| crystal | case | functional | remark | electric quadrupole coupling constant C_Q of the O-17 nucleus [MHz] | electric field gradient asymmetry parameter |
|---|---|---|---|---|---|
| amorphous InGaZnO4 of low density (5.53 g/cm³) | O atom (bonded to 1 In, 1 Ga and 1 Zn; 3.09 Å from the defect) at interstitial H (charge +1; as a hydroxyl; nearest metals Ga at 2.3 Å, Zn at 2.6 Å, Zn at 2.9 Å, Zn at 3.6 Å and Zn at 3.6 Å) | DFT (r2SCAN) | such values missed their lab check; a learned potential made the glass; includes a lasting rearrangement of the glass | 4.62 | 0.82 |